formula & space group & case & method & result \\
\hline
FeRbTe$_{2}$ & I4/mcm & - & PBE & V/N 33.7 Å3/atom \\
Ga$_{4}$Cu$_{3}$LaO$_{12}$ & C2/m & double counting: fixed, kelvin: 600 & PBEsol+DMFT at 600 K with a fixed double counting & magnetic-ion character at the poorer band edge in DMFT, set to 0 if gapless or if a wide band determines the gap 0.0 % \\
SnSrBaO$_{4}$ & P4/nmm & - & r2SCAN & magnetic moment 0.00 μB per atom \\
OsTiCrO$_{6}$ & P4$_{2}$nm & - & r²SCAN+U & calculated VBM–CBM gap 0.32 eV \\
K3Nb5O10 & Amm2 & - & PBEsol & V/N 13.8 Å3/atom \\
CdLu$_{2}$O$_{4}$ & Fd$\bar{3}$m & - & PBE & magnetic moment 0.00 μB per atom \\
Mn$_{2}$GeO$_{5}$ & Cc & - & r²SCAN+U+rVV10 & calculated smallest valence-to-conduction band separation at the same k-point 0.91 eV \\
KH$_{2}$F$_{6}$B & C2/c & - & r²SCAN+rVV10 & density 2.20 g/cc; E$_{coh}$ per atom 4.34 eV/atom \\